## gas-phase fragmentation of precursor ion CF3CHFCHF2⁺ to product ion CHF2CHF⁺ and neutral CF3, parent molecule: 1,1,1,2,3,3-hexafluoropropane
ωB97M-V//ωB97X-D3(BJ) results
remark: not checked against measurements
ΔE_diss(0 K): 1.50 eV

## a free-standing (10-10) film of 12 cation layers cut from α (corundum, R-3c) Al2O3, indexed on a 4.8 × 4.8 × 13.0 Å cell, at +2% biaxial strain, bare
r2SCAN+rVV10 results
remark: not checked against measurements
σ_11 for bulk material strained to match the film (axis 1 along the 4.84 Å in-plane cell edge, tension positive): 9.96 GPa
transverse in-plane stress in an equally strained bulk crystal (⊥ to the cell's 4.84 Å side, tension taken as positive): 10.62 GPa
σ_12 magnitude for bulk material strained to match the film (axis 1 along the 4.84 Å cell edge, axis 2 in-plane): 0.00 GPa
in-plane surface stress τ in the direction of the 4.84 Å cell vector (positive in tension): 0.07 N/m
diagonal component of the surface stress tensor perpendicular to the 4.84 Å lattice vector (tension taken as positive): -2.35 N/m
shear surface stress along the 4.84 Å cell edge (absolute value): 0.00 N/m